First-principles data

When a (110)-oriented surface of La3NPBi in P2_1/m, monoclinic (7.7-Å-thick slab) is calculated with DFT-r2SCAN, the mean nearest-neighbor separation is 2.596 Å, the distance between the top and bottom atomic planes of the slab is 7.100 Å and the closest atom–atom distance is 2.151 Å.